[DFT (r2SCAN)] monoclinic As₄Ca₂HfTi (P2/m): volume = 22.0 Å³ per atom
[DFT (r2SCAN)] monoclinic AgCu₂F₆ (C2/m): log moment slope with log volume = 0.02, hydrostatic bulk modulus = 61.5 GPa
[DFT (r2SCAN)] Ba2Ag4Sn3Sb (P-4m2): bulk modulus = 54 GPa
[DFT (r2SCAN)] Sr3Ni2As3 (Cmcm): states at the Fermi level per eV per atom of its element (Sr 4d) = 0.13, states at the Fermi level per eV per atom of its element (Ni 3d) = 0.68, states at the Fermi level per eV per atom of its element (As 4s) = 0.008, states at the Fermi level per eV per atom of its element (As 4p) = 0.26
[DFT (r2SCAN)] Ir5Al (Cmmm): mean interband ε2 from 800 to 2500 nm = 63
[r2SCAN+rVV10] monoclinic ordered Ga₀.₅Al₀.₅F₂ (C2/m): electrons per atom (filled shells, F 2p) = 5.6, band centre from the valence band top (filled shells, F 2p) = -4.68 eV
[DFT (r2SCAN)] tetragonal CaHfIr₂Sc (I4̄m2): resistivity times mean free path along worst axis = 27.3 ×10⁻¹⁶ Ω m²
[DFT (r2SCAN)] orthorhombic Pt₅Zn (Cmmm): mean Bader basin volume (Pt) = 16.0 Å³, mean Bader basin volume (Zn) = 9.6 Å³
[r2SCAN+rVV10 shifted to the HSE06 gap] Ag2HgAuCl6 (P1): refractive index at long wavelengths = 2.18, electronic permittivity = 4.76, refractive index at 589 nm = 2.23, birefringence at long wavelengths = 0.293, birefringence at 589 nm = 0.342, onset of direct absorption at 1 per μm = 1.59 eV
[DFT (r2SCAN)] hexagonal Al₃La₂Rh (P6₃/mmc): calculated band gap = 0.00 eV
[DFT (r2SCAN)] tetragonal Au₂CuSc₃ (P4/mmm): elastic constant (C11) = 152 GPa, elastic constant (C12) = 84.1 GPa, elastic constant (C13) = 90.0 GPa, elastic constant (C33) = 147 GPa, elastic constant (C44) = 55.3 GPa, elastic constant (C66) = 55.1 GPa
[r2SCAN shifted to the HSE06 gap] RbLiBeF4 (P63): refractive index at long wavelengths = 1.35, electronic permittivity = 1.83, refractive index at 589 nm = 1.36, birefringence at long wavelengths = 0.000, birefringence at 589 nm = 0.000, Abbe number = 120